Calculated properties

| Crystal | Symmetry | Case | Theory | Remark | Result |
|---|---|---|---|---|---|
| amorphous ternary oxide containing gallium and zinc in a mole ratio of 5 to 1 | - | O atom (neighbours Ga at 1.81 Å (which has 4 O), Ga at 1.96 Å (5 O), Ga at 2.00 Å (5 O)), defect-free quenched configuration #6 | r2SCAN ΔSCF | not checked against measurements; a learned potential made the glass | oxygen 1s core-level binding energy minus its mean value in the film without defects 0.02 eV |
| β-Si3N4 | P63/m | Si on N's site next to interstitial H, on the N site with 3 Si neighbours at a mean 1.74 Å, net spin 0 μB at charge 0 and 1 μB at charge -1 | r2SCAN + one-dimensional multiphonon theory with HSE06 coupling | one charge is never the lowest (negative U); one vibration describes it poorly; from an extrapolated curve; other routes probably dominate; such values missed their lab check badly, and real capture can be far faster | hole capture cross section by direct multiphonon emission at 300 K for the defect in charge state -1 1.2e-24 cm² |
| amorphous ternary oxide containing indium and zinc in a mole ratio of 2 to 1 | - | O atom (bonded to 4 Zn; 2.40 Å from the defect) at interstitial H (charge +1; as a hydroxyl; nearest metals Zn at 2.4 Å, In at 2.5 Å, Zn at 2.5 Å, In at 2.9 Å and Zn at 3.1 Å) | DFT (r2SCAN) | such values missed their lab check; a learned potential made the glass | nuclear quadrupole coupling constant C_Q of ¹⁷O 2.55 MHz; asymmetry ηQ of the quadrupole coupling tensor 0.81 |
| TaC | Fm-3m | Os migration by the vacancy mechanism, on Ta's site, paired with a vacancy of Ta, rich limits set by the pure elements or spontaneous vacancies, ignoring other compounds | RPBE on r2SCAN geometries | the same calculation in r2SCAN missed its lab check; diffusion in real samples may be far faster | Ta-rich activation energy for diffusion via equilibrium vacancies 6.69 eV; C-rich activation energy for diffusion via equilibrium vacancies 6.28 eV |
| amorphous ternary oxide containing indium and zinc in a mole ratio of 5 to 1 | - | O atom (bonded to 3 In at 2.10 to 2.15 Å), defect-free quenched configuration #7 | DFT (r2SCAN) | such values missed their lab check; a learned potential made the glass | nuclear quadrupole coupling constant C_Q of ¹⁷O 2.73 MHz; asymmetry ηQ of the quadrupole coupling tensor 0.65 |
| wurtzite AlN | P6_3mc | Ge–Ca complex (GeAl–CaAl), charge +1, spin 1/2, about C1 symmetry, nucleus: Al with 4 N at 1.86 to 1.94 Å, 1.94 Å from the atom with the most spin | hybrid DFT (HSE06) | the isotropic part lacks core polarization | ²⁷Al principal hyperfine constant Aii (smallest in magnitude) -19.7 MHz; aluminum-27 A-tensor principal value ranked second by magnitude -22.1 MHz; largest-magnitude principal component of A(²⁷Al) -23.0 MHz |
| freestanding (-111)-oriented monoclinic ZrO2 (P21/c) thin film with a thickness of 6 cation layers | - | clean surfaces, 1 Ca substituting for Zr and 1 O vacancy per 44 Å² cell, dopants in the central layers | one-shot HSE06 on r2SCAN+rVV10 orbitals and geometries | not checked against measurements; the k-mesh can miss a band edge | depth of the valence band maximum below the higher of the two surface vacuum levels 7.61 eV; ionization energy of the surface with the lower vacuum level 7.52 eV; electron affinity referenced to the higher of the slab's two vacuum levels 2.89 eV; lower-vacuum-level-side electron affinity 2.81 eV; theoretical energy band gap (counting any surface states) 4.71 eV |
| monoclinic HfO2 | P21/c | Nb on Hf's site next to Y on Hf's site, charge -1, spin 1/2, about C1 symmetry, nucleus: Hf with 7 O at 2.04 to 2.24 Å, 3.4 Å from the atom with the most spin | DD-PBE0 on HSE06 geometries | hardly checked against measurements for such a metal; the isotropic part lacks core polarization | isotropic hyperfine coupling constant of ¹⁷⁷Hf 18.0 MHz; axial part (A∥ − A_iso)/2 of the ¹⁷⁷Hf hyperfine tensor 0.39 MHz |
| Si-rich a-SiN:H with 13 at.% H (Si52N56H16 model) | - | reaction Si-H + HCl → Si-Cl + H2 of one molecule with one Si-H bond, at one 1.5 Å bond picked for a low transition state and for a low product, with the attacked Si bonded to 1 H, 2 N and 1 Si, and the leaving H to 1 Si | PBE0-D3(BJ) on r2SCAN+rVV10 geometries | barely checked against measurements; the glass is a bond-switching model; probably about 0.2 eV too low, to judge by coupled cluster on molecules | E(TS) − E(free molecule) − E(empty glass) 0.18 eV; barrier to reaction from the molecule's energetically most favourable state beside the bond 0.59 eV |
| In-Ga-Zn oxide (amorphous, 2:1:2 metal atomic ratio) | - | Ga atom (bonded to 5 O at 1.88 to 2.06 Å), defect-free quenched configuration #7 | HSE06 on r2SCAN geometries | such values missed their lab check; a learned potential made the glass | quadrupole interaction constant C_Q of the ⁷¹Ga nucleus -17.6 MHz |
| dissociation of adsorbed COH into CO* and H* on Al-terminated Ni2Al3(10-11) | - | - | harmonic transition-state theory on optB88-vdW//rev-vdW-DF2 | the same calculation in rev-vdW-DF2 missed its lab check on barriers | log10 k_fwd (s⁻¹) at 200 °C -0.1; log10 k_fwd (s⁻¹) at 300 °C 2.1; log10 k_fwd (s⁻¹) at 400 °C 3.6; log10 of the reverse rate constant in s⁻¹ at 300 °C, per site at unit coverages -4.5 |
| the reaction Ru(CH2CHCHCH2)(PhEt)* → Ru(PhEt)* + CH2CHCHCH2* on Ru(0001) precovered with 0.6 PhEt per nm² | - | 1.59 nm² cell, PhEt: ethylbenzene | harmonic transition-state theory on RPBE//rev-vdW-DF2 | a bond is so stretched that an adsorbate may be little more than its pieces; the barrier may be far too high, as the path may not begin at the reactant's lowest pose; DFT didn't follow the whole path; may be too fast, as any rise to the separated fragments isn't counted | log10 k_fwd (s⁻¹) at 200 °C 2.3; log10 k_fwd (s⁻¹) at 300 °C 4.2; log10 k_fwd (s⁻¹) at 400 °C 5.5 |
| NiGe | Pnma | MnP-type structure, axes b < a < c, in tension along [001], other stresses relaxed | DFT (r2SCAN) | - | ε_trans along [100] at ε_axial = +8.1% -2.5 %; ε_trans along [100] at ε_axial = +8.5% -2.6 %; ε_trans along [100] at ε_axial = +8.8% -2.9 %; ε_trans along [100] at ε_axial = +9.1% -3.4 %; ε_trans along [100] at ε_axial = +9.4% -8.1 %; ε_trans along [100] at ε_axial = +10% -8.2 % |
| vapor-phase ligand metathesis of Ti(CH3)Cl3 with SiH2Cl2 giving TiHCl3 and SiHCl2CH3 | - | - | r2SCAN-D4//ωB97X-D3(BJ) | not checked against measurements | ΔH_rxn at 298 K 6.4 kJ mol⁻¹ |
| dangling bond of N3≡Ga• type near the SiO2 interface with both polar faces of Al0.25Ga0.75N | - | 0.6 Å into the Al0.25Ga0.75N from interface 1, the metal face, (0001), of Al0.25Ga0.75N against SiO2, total charge 0, reaction: among the atoms of Ga-H + HF, a step that breaks Ga-H and F-H and forms Al-F and H-H | HSE06 + transition-state theory with a kT/h prefactor | one path at one site in one model; a more direct path may be much lower; an end point may not be fully relaxed; not checked against measurements | log10 kr (s⁻¹, ZPE-corrected, T = 125 °C) 5.5; log10 kr (s⁻¹, ZPE-corrected, T = 400 °C) 8.7 |
| cubic CdTe | - | O_i migration, path: the lowest for long-range travel, charge 0 | DFT (r2SCAN) | a rival form or path lies close; not checked against measurements | migration volume ΔVm = ∂Em/∂P -3.6 Å3; dE_m/dε for in-plane biaxial strain, (001) plane (ε > 0 in tension, min. over orientations) -12 meV/%; dE_m/dε for in-plane biaxial strain, (001) plane (ε > 0 in tension, max. over orientations) 41 meV/%; lower limit over orientations of the slope of hopping barrier versus tensile strain, uniaxial loading along [110] -6 meV/%; highest change in migration barrier per unit tensile strain over all orientations, uniaxial stress along [110] 28 meV/% |
| clean Pt(111) | - | band of the antisymmetric Mo-Cl stretch of Cl bonded to Mo (one mode per cell) at the reacting site after the step MoO2Cl2 → MoOCl2* + O*, A_cell = 1.1 nm² | DFT (PBEsol) | not checked against measurements; the product may have lower forms | IIR per cell (E ⊥ surface) 0.1 km/mol |
| a bilayer of H-WSeTe (Se-W-Te from the bottom) on H-WSeTe (Te-W-Se from the bottom) midway between AbA BaB and AbA CbC stacking | - | sites lettered from the bottom, anions in capitals | rev-vdW-DF2 | not checked against measurements; sensitive to the choice of valence shells | energy difference ΔE with respect to the AbA BaB stacking order 22.86 meV per unit cell; interlayer gap Δz between the interfacial atomic planes 3.253 Å |
| monoclinic ZrO2 | P21/c | Y on Zr's site, in the growth that favours it most, with chemical potentials relative to the elements of -8.3 eV for Y and -9.04 eV for Zr | r2SCAN with HSE06 band edges | not checked against measurements | formation energy at the VBM for charge state +1 1.16 eV |
| P1 Ta1 | I4_1md | unsupported 3.04-nm-thick nanosheet with (112) faces, made, Ta-terminated upper face, dissimilar lower face, 28 atomic layers | PBEsol on rescaled r2SCAN geometries | not checked against measurements | energy per atom relative to the bulk crystal at 0 K 0.163 eV/atom; effective surface energy γ_eff at 0 K (excess energy per nominal area) 2.55 J/m² |
| MgZn3Se4 | P-43m | interstitial O, an ordered alloy | r2SCAN with HSE06 band edges | a lower state may be missing; the host's gap may be too narrow | (+/0) donor level above the valence band 0.18 eV; (+/0) donor level below the conduction band 2.46 eV; (0/2-) transition level above the valence band 1.76 eV; (0/2-) transition level below the conduction band 0.87 eV |
| Ia-3 phase of In2O3 with antimony incorporated at 1.56% of its indium sites (4.8×10²⁰ dopants per cm³) | - | periodic array of neutral dopants, site beside 6 O, at the undoped r2SCAN lattice | DFT (r2SCAN) | not checked against measurements | direction-averaged linear strain of the lattice at zero stress 0.122 %; (Δa/a)/N_dopant 2.55 Å3; theoretical strain-only band gap change ΔEg on doping -0.021 eV |
| cubic ZnSe | - | Se-site B (BSe), defect conc. 1E20/cm3, q = -1, 2 unpaired e⁻, excl. free-carrier scattering | PBEsol (partly with r2SCAN force constants) + T-matrix and Boltzmann transport | the same calculation in r2SCAN missed its lab check on dopants that give free carriers; the defect's scattering is probably a little low; leaves out scattering by the defect's spin or reorientation; from a small supercell, whose images affect the defect strongly | ⟨τph-def⁻¹⟩ at 0.5 THz 0.079 ns⁻¹; ⟨τph-def⁻¹⟩ at 1 THz 1.8 ns⁻¹; ⟨τph-def⁻¹⟩ at 1.5 THz 19 ns⁻¹; ⟨τph-def⁻¹⟩ at 2 THz 48 ns⁻¹; ⟨τph-def⁻¹⟩ at 3 THz 46 ns⁻¹ |
| gas-phase reaction SnCl3(O2CH) → SnCl3 + O2CH | - | - | a collision-limit estimate on CCSD(T)//PBE0-D3(BJ) | not checked against measurements; a large T1 diagnostic; the program warned about an electronic state | upper-limit estimate of log10(k∞ / s⁻¹) at T = 200 °C -20.6; upper-limit estimate of log10(k∞ / s⁻¹) at T = 300 °C -13.6; upper-limit estimate of log10(k∞ / s⁻¹) at T = 400 °C -8.7 |